Computed values

| crystal | space group | system | method | remark | result |
|---|---|---|---|---|---|
| amorphous InGaZnO4 of low density (5.24 g/cm³) | - | In atom (with a share of the trapped electrons; neighbours O at 2.10, 2.12 and 2.15 Å; nearest metal Ga at 2.60 Å; 4.62 Å from the defect) at interstitial H (charge -1; as a hydroxyl; nearest metals Ga at 2.5 Å, In at 2.6 Å, In at 2.8 Å, In at 2.8 Å and In at 3.1 Å) | LAK on r2SCAN geometries | such values missed their lab check, which had only other elements; a learned potential made the glass; metals trap two of the electrons, and in HSE06 such forms are almost never as stable as charge +1 | nuclear quadrupole interaction constant C_Q(¹¹⁵In) -334 MHz; EFG asymmetry parameter η 0.77 |
| ZrO2 (polar orthorhombic, Pca2_1) with Y on 6.25% of cation sites and O-site vacancies of which 1.56% of O sites are compensating and 1.56% uncompensated | - | stress-free, one quasi-random Zr30Y2O62 cell | r2SCAN meta-GGA | not checked against measurements | mean static relative permittivity at constant strain 26.6; ⟨ε_∞⟩ 5.15; static k value along the long a-axis at fixed strain 21.8; ε_b at fixed strain (static) 27.7; clamped static relative permittivity along the polar axis c 30.3 |
| reaction cyclo[CCCHCHCH]* → CHCHCHCC* on Al-terminated RuAl(100) precovered with 5.6 Cl per nm² | - | 1.07 nm² cell | optB88-vdW//rev-vdW-DF2 | the same calculation in rev-vdW-DF2 missed its lab check on clean surfaces' barriers; the search may have missed a lower arrangement of the layer | transition-state energy relative to that on the clean surface, both referenced to the gas phase 0.34 eV |
| single F atom adsorbed on the distorted bare (100) surface of cubic TaN | - | - | transition-state theory on r2SCAN+rVV10 with rev-vdW-DF2's prefactor | this method missed its lab check on barriers; the program warned about an electronic state; the slab's magnetism may be an artefact; a soft, vacancy-free slab, unlike the real crystal | per-path rate constant for hopping in the direction with the second-lowest barrier at 25 °C 3.3e-07 s⁻¹; per-path rate constant for hopping in the direction with the second-lowest barrier at 100 °C 0.0023 s⁻¹; per-path rate constant for hopping in the direction with the second-lowest barrier at 250 °C 54 s⁻¹; per-path rate constant for hopping in the direction with the second-lowest barrier at 400 °C 15000 s⁻¹ |
| otherwise uncovered germanium (001) surface with 2×1 periodicity | - | reaction SiH2Cl* → SiHCl* + H* (decomposition of an adsorbed fragment; the group's H moves to a surface Ge atom that is bonded to its site, and its Si atom bonds to a surface Ge atom that is bonded to its site) at neighbouring atoms of two dimers in one row (Ge-SiH2Cl and Ge-Cl), 2.56 nm² cell | RPBE//r2SCAN+rVV10 | not checked against measurements; a state with two lone dangling bonds may have a lower, spin-polarized form | reaction energy 0.56 eV |
| polar orthorhombic ZrO2 doped with 12.5% Ce (cation-site basis), dopant-ordered by filling adjacent cation planes perpendicular to the Pca2_1 c axis in turn | - | stress-free, Zr28Ce4O64 cell, single domain, axis 1 the long one and 3 along the polarization as counted from fluorite | DFT-LDA | not checked against measurements | C44 80 GPa; C55 77 GPa; C66 114 GPa |
| HfVSi | P4/nmm | r2SCAN structure | r2SCAN + SOC + Boltzmann transport with a constant mean free path | not checked against measurements | orbital MR (B ⊥ I, Bλ = 100 T nm, three-axis average) 1.2 %; orbital MR (B ⊥ I, Bλ = 1000 T nm, three-axis average) 29 %; orbital Δρ/ρ (B ∥ I, three-axis average, Bℓ = 100 T nm) 0.20 %; orbital Δρ/ρ (B ∥ I, three-axis average, Bℓ = 1000 T nm) 4.9 % |
| clean Ru(0001) | - | reaction RuO4 → RuO4* (between the inhibitors) at a full inhibitor layer of butanethiol (bound by BuSH → C4H9S* + ½ H2; 5.7 per nm²), 1.57 nm² cell, gas at 10 Pa | transition-state theory on optB88-vdW//r2SCAN+rVV10 | not checked against measurements; each molecule is taken to wait as the bound ion; from a constrained structure, not a true saddle; its electronic state is in doubt; the adsorbed precursor is ionized, so this holds only at about one per cell; the inhibitors move aside, over an unknown barrier; the top may be a constrained point on the way into the layer; with estimated vibrations | log10 of the net rate per site in s⁻¹ at 150 °C, ignoring competing reactions -4.5; log10 of the net rate per site in s⁻¹ at 250 °C, ignoring competing reactions -2.1; log10 of the net rate per site in s⁻¹ at 350 °C, ignoring competing reactions -1.6 |
| amorphous phase of TiO2 | - | one Ne atom, at one cell's lowest site, centred 2.58 Å from the nearest atom of the undisturbed glass, closest contact Ne to O 2.65 Å | rev-vdW-DF2 on r2SCAN+rVV10 geometries | not checked against measurements; a learned potential made the glass | E_sol (vs. free gas, < 0 if bound) 0.08 eV |
| aminated (001) surface of monoclinic HfO2 with bridging NH2 and OH densities of 3.8 and 3.8 nm⁻², respectively | - | aniline adsorbed, 1.06 nm² cell, gas at 10 Pa | transition-state theory on rev-vdW-DF2//r2SCAN+rVV10 | not checked against measurements; the slab has a lower form | log10 of the equilibrium site occupancy (fraction of sites) by the intact molecule at 250 °C, neglecting reactions -6.7 |
| Ce-doped polar orthorhombic Hf0.5Zr0.5O2 (Pca2₁) with Ce on 6.25% of cation sites | - | (111) film at +3% biaxial strain, one quasi-random Hf15Zr15Ce2O64 cell, single domain, axis 1 the long one and 3 along the polarization as counted from fluorite | r2SCAN meta-GGA | not checked against measurements | C44 73 GPa; C55 16 GPa; C66 78 GPa |
| ZrNiSi | Pnma, no. 62 | r2SCAN structure, axes b < a < c | LAK + Boltzmann transport with a constant relaxation time | the same calculation in r2SCAN missed its lab check on Hall coefficients for a constant mean free path | ordinary low-field Hall coefficient R_H for B ∥ a at 295 K (negative for electrons) -110 ×10⁻¹⁰ m³/C; ordinary R_H at 295 K (H ∥ b, low-field limit, negative if electron-like) 26.1 ×10⁻¹⁰ m³/C; ordinary Hall resistivity per unit field ρ_H/B at 295 K for weak B along c (negative for electron-like conduction) 67.2 ×10⁻¹⁰ m³/C; low-field ordinary Hall constant at 295 K, averaged over field directions (positive if hole-like) -5.42 ×10⁻¹⁰ m³/C |
| silylation channel of the gas-phase Al(CH3)2Cl + SiHCl3 reaction leading to Al(SiCl3)(CH3)Cl + CH4 | - | - | ωB97M-V//ωB97X-D3(BJ) | not checked against measurements | ΔH of reaction at 298 K 3.4 kJ mol⁻¹; free enthalpy of reaction Δ_rG at 100 °C and 1 bar 10.6 kJ mol⁻¹; free enthalpy of reaction Δ_rG at 200 °C and 1 bar 13.5 kJ mol⁻¹; free enthalpy of reaction Δ_rG at 300 °C and 1 bar 16.6 kJ mol⁻¹; free enthalpy of reaction Δ_rG at 400 °C and 1 bar 19.8 kJ mol⁻¹ |
| clean Cu(111) | - | surface Cu atom (bonded to 9 Cu, and to Cl of the adsorbate; 0.1 Å above the adsorbate-free surface's top heavy atom; one of 3 alike) beside the adsorbed product of the step HfCl4 → HfCl3* + Cl*, coverage 1.14 per nm² | RPBE ΔSCF on r2SCAN+rVV10 geometries | its lab check passed, but had no case like this; the product may have lower forms | Fermi-referenced Cu 2p3/2 XPS binding energy calibrated to a single measured peak 932.55 eV; Cu 2p3/2 binding energy shift relative to the substrate peak -0.26 eV |
| zinc blende AlN with In on 50% of the cation sites | - | stress-free, one quasi-random Al24In24N48 cell | r2SCAN meta-GGA | not checked against measurements | unit-cell parameter a 4.676 Å |
| hydroxylated (0001) surface of α-Al2O3 with a bridging OH coverage of 15.3 per nm² | - | ordered monolayer of the aminosilane C12H29NSi (O-H* + R-SiMe2(NMe2) → O-SiMe2R* + HNMe2, R = octyl), 2.04 molecules per nm², 2 per cell | rev-vdW-DF2 | not checked against measurements | ΔE_rxn per molecule (vs uncoated surface + gas, negative if favourable) -0.76 eV; energy change per unit area on reaction of the gas with the uncoated surface (negative if energy is released) -1.6 eV/nm² |